Formula & Space group & Theory & Result \\
\hline
RuIr2Co2 & R-3m & SevenNet-0 (machine-learned potential) & polycrystalline shear modulus in the Voigt-Reuss-Hill approximation 62.01 GPa; aggregate Young's modulus Y (VRH) 173.1 GPa; C$_{11}$ 391.4 GPa; C$_{12}$ 237.3 GPa; C$_{13}$ 197.2 GPa; C$_{33}$ 446.5 GPa \\
GaIn$_{3}$Se$_{3}$S & No. 6 & SevenNet-l3i5+D3(BJ) (machine-learned potential) & polycrystalline shear modulus in the Voigt-Reuss-Hill approximation 12.27 GPa; aggregate Young's modulus Y (VRH) 32.32 GPa; polycrystalline Poisson's ratio ν (Hill average) 0.317 \\
AgAlSiTe2Se2 & C2 & DFT (r2SCAN) & polycrystalline shear modulus in the Voigt-Reuss-Hill approximation 18.62 GPa; aggregate Young's modulus Y (VRH) 47.31 GPa; ΔE$_{mix}$ vs. I$\bar{4}$ AgAlSiTe$_{4}$ and I$\bar{4}$ AgAlSiSe$_{4}$ 12.71 meV per atom; polycrystalline Poisson's ratio ν (Hill average) 0.271; longitudinal sound velocity v$_{l}$ (polycrystalline) 3.483 km/s; polycrystalline transverse sound velocity 1.954 km/s \\
Cr$_{7}$V & No. 139 & PET-OMat-S (machine-learned potential) & polycrystalline shear modulus in the Voigt-Reuss-Hill approximation 106.6 GPa; aggregate Young's modulus Y (VRH) 274.6 GPa; C$_{11}$ 350.0 GPa; C$_{12}$ 185.8 GPa; C$_{13}$ 113.8 GPa; C$_{33}$ 421.1 GPa \\
InAl3P2Sb2 & P3m1 & DFT (PBEsol) & polycrystalline shear modulus in the Voigt-Reuss-Hill approximation 31.62 GPa; aggregate Young's modulus Y (VRH) 81.13 GPa; C$_{11}$ 107.7 GPa; C$_{12}$ 42.51 GPa; C$_{13}$ 33.00 GPa \\
Hg$_{3}$CdSe$_{2}$Te$_{2}$ & No. 160 & Stillinger-Weber (force field) & polycrystalline shear modulus in the Voigt-Reuss-Hill approximation 18.04 GPa; aggregate Young's modulus Y (VRH) 47.93 GPa; C$_{11}$ 72.34 GPa; C$_{12}$ 34.21 GPa; C$_{13}$ 32.52 GPa; C$_{33}$ 76.71 GPa \\
Nb2Ni & P4/nmm & MACE-MPA-0 (machine-learned potential) & polycrystalline shear modulus in the Voigt-Reuss-Hill approximation 65.45 GPa; aggregate Young's modulus Y (VRH) 175.8 GPa; C$_{11}$ 258.9 GPa; C$_{12}$ 155.5 GPa; C$_{13}$ 133.0 GPa; C$_{33}$ 326.7 GPa \\
TiZrTe$_{3}$ & No. 11 & PET-MAD-S 1.6 (machine-learned potential) & polycrystalline shear modulus in the Voigt-Reuss-Hill approximation 25.28 GPa; aggregate Young's modulus Y (VRH) 62.96 GPa; polycrystalline Poisson's ratio ν (Hill average) 0.245; longitudinal sound velocity v$_{l}$ (polycrystalline) 3.429 km/s; polycrystalline transverse sound velocity 1.993 km/s; θ$_{D}$ from elastic constants 218.8 K \\
Al$_{4}$GaIn$_{3}$As$_{8}$ & No. 6 & DFT (PBEsol) & polycrystalline shear modulus in the Voigt-Reuss-Hill approximation 34.26 GPa; aggregate Young's modulus Y (VRH) 87.48 GPa; polycrystalline Poisson's ratio ν (Hill average) 0.277; empirical Vickers hardness estimate 5.174 GPa \\
magnesium polonide (MgPo) & No. 216 & hybrid DFT (HSE06) & polycrystalline shear modulus in the Voigt-Reuss-Hill approximation 11.31 GPa; aggregate Young's modulus Y (VRH) 30.35 GPa; C$_{11}$ 41.22 GPa; C$_{12}$ 27.25 GPa; C$_{44}$ 15.63 GPa; polycrystalline Poisson's ratio ν (Hill average) 0.341 \\
Sn$_{2}$Ca$_{2}$AsP & No. 99 & PET-OMAD-S (machine-learned potential) & polycrystalline shear modulus in the Voigt-Reuss-Hill approximation 19.71 GPa; aggregate Young's modulus Y (VRH) 51.76 GPa; C$_{11}$ 78.32 GPa; C$_{12}$ 48.46 GPa; C$_{13}$ 15.62 GPa; C$_{33}$ 99.35 GPa \\
Sn$_{4}$Ga$_{6}$PdCuCa$_{6}$ & No. 189 & PET-MAD-S 1.6 (machine-learned potential) & polycrystalline shear modulus in the Voigt-Reuss-Hill approximation 28.85 GPa; aggregate Young's modulus Y (VRH) 73.24 GPa; C$_{11}$ 80.31 GPa; C$_{12}$ 37.64 GPa; C$_{13}$ 37.05 GPa; C$_{33}$ 93.51 GPa \\
titanium orthosilicate (TiSiO$_{4}$) & No. 109 & MACE-MPA-0 (machine-learned potential) & polycrystalline shear modulus in the Voigt-Reuss-Hill approximation 140.8 GPa; aggregate Young's modulus Y (VRH) 354.3 GPa; ω$_{max}$(Γ) of the simulation cell 859.2 cm-1; polycrystalline Poisson's ratio ν (Hill average) 0.258; longitudinal sound velocity v$_{l}$ (polycrystalline) 10.19 km/s; polycrystalline transverse sound velocity 5.819 km/s \\
CuBa$_{2}$AsO & No. 11 & hybrid DFT (HSE06) & polycrystalline shear modulus in the Voigt-Reuss-Hill approximation 28.78 GPa; aggregate Young's modulus Y (VRH) 72.84 GPa; polycrystalline Poisson's ratio ν (Hill average) 0.265; longitudinal sound velocity v$_{l}$ (polycrystalline) 3.950 km/s; polycrystalline transverse sound velocity 2.232 km/s; θ$_{D}$ from elastic constants 253.9 K \\
chalcopyrite silver aluminium telluride & - & PET-OMat-S (machine-learned potential) & polycrystalline shear modulus in the Voigt-Reuss-Hill approximation 16.20 GPa; aggregate Young's modulus Y (VRH) 43.09 GPa; C$_{11}$ 57.15 GPa; C$_{12}$ 36.34 GPa; C$_{13}$ 35.15 GPa; C$_{33}$ 52.84 GPa \\
NbZrHf$_{2}$N$_{4}$ & No. 187 & PET-MAD-S 1.6 (machine-learned potential) & polycrystalline shear modulus in the Voigt-Reuss-Hill approximation 178.0 GPa; aggregate Young's modulus Y (VRH) 424.9 GPa; C$_{11}$ 480.4 GPa; C$_{12}$ 117.2 GPa; C$_{13}$ 86.94 GPa; C$_{33}$ 535.7 GPa \\